DFT results

GaPSc$_{2}$ (R$\bar{3}$m, rhombohedral) was studied in HSE06 hybrid DFT, where its lowest optical phonon at the zone centre (negative if imaginary) equals 138.1 cm⁻¹.

full-Heusler AlCo$_{2}$Mn (+0.8% biaxial strain parallel to (001)) was studied in HSE06 hybrid DFT, where its net magnetic moment equals 1.8 μB per atom. Measurements on unstrained AlCo2Mn (L2_1 Heusler, Fm-3m) find a saturation moment per atom of 1.01 μB.